{"compound": "NbRh3(100)/BaTe(100)", "method": "r2SCAN+rVV10", "remark": "this method failed a lab check: work of separation", "separation work [J/m²]": 1.58}